Computed values

- MoI2 on the (111) surface of molybdenum: r2SCAN+rVV10//rev-vdW-DF2 (remark: the same calculation in rev-vdW-DF2 missed its lab check) formation energy referenced to solid Mo and gas-phase HI and H2 -5.48 eV